Calculated properties

crystal & symmetry & method & bulk modulus B$_{0}$ [GPa] & observed \\
\hline
Cu3Hg2Ga3Sn4Se16 & P-4 & r2SCAN meta-GGA & 35 & - \\
MnNi2Al3 & P-3m1 & r2SCAN meta-GGA & 142 & - \\
titanium sesquioxide & Immm, no. 71 & r2SCAN meta-GGA & 194 & Ti2O3 (R-3c): bulk modulus = 207.6 GPa (adiabatic) \\
TaOCl3 & P63/m & r2SCAN+rVV10 & 23 & - \\
Cu$_{2}$Pt$_{2}$O$_{3}$ & I4$_{1}$/amd, no. 141 & r2SCAN+U & 159 & - \\
Sc$_{5}$MgB$_{4}$N$_{4}$ & R-3m, no. 166 & r2SCAN meta-GGA & 180 & - \\
Y$_{2}$SnTe$_{4}$ & P4/mmm, no. 123 & r2SCAN+rVV10 & 51 & - \\
beryllium silicon nitride & P-42c, no. 112 & r2SCAN meta-GGA & 243 & - \\
RbCuO$_{2}$ & Cmcm, no. 63 & r2SCAN+U & 38 & - \\
Cr$_{2}$GaB & P6$_{3}$/mmc, no. 194 & r2SCAN meta-GGA & 149 & - \\
CsGaP$_{2}$ & Cmme, no. 67 & r2SCAN meta-GGA & 29 & - \\
Sc20Zr7N26 & Fm-3m & r2SCAN meta-GGA & 218 & - \\
Fe$_{4}$CoPd & P3m1, no. 156 & r2SCAN meta-GGA & 181 & - \\
vanadium dioxyfluoride & Cmm2, no. 35 & r2SCAN+U & 28 & - \\
Lu$_{3}$Au$_{3}$Bi$_{4}$ & I-43d, no. 220 & r2SCAN meta-GGA & 80 & - \\
Rb8In27Sb19 & R3 & r2SCAN+rVV10 & 36 & - \\